Calculated properties

* lead sesquioxide (R3̄, rhombohedral): r²SCAN elastic constant C11 126 GPa, elastic constant C12 60.1 GPa, elastic constant C13 23.0 GPa, elastic constant C33 16.7 GPa, elastic constant C44 17.4 GPa, elastic constant C14 4.6 GPa
* La₃MgAl₂ intermetallic (P3̄m1, trigonal): r²SCAN elastic constant C11 93.5 GPa, elastic constant C12 26.8 GPa, elastic constant C13 13.4 GPa, elastic constant C33 103 GPa, elastic constant C44 23.7 GPa, elastic constant C14 -14.0 GPa
* copper cobalt vanadium oxide (CuCoV₄O₁₂) (P1, triclinic): r2SCAN+U elastic constant C24 4.9 GPa, elastic constant C25 -1.4 GPa, elastic constant C26 15.7 GPa, elastic constant C34 5.5 GPa, elastic constant C35 14.8 GPa, elastic constant C36 0.2 GPa
* InSbS₄ (Imma, orthorhombic): r²SCAN elastic constant C44 32.7 GPa, elastic constant C55 32.5 GPa, elastic constant C66 16.0 GPa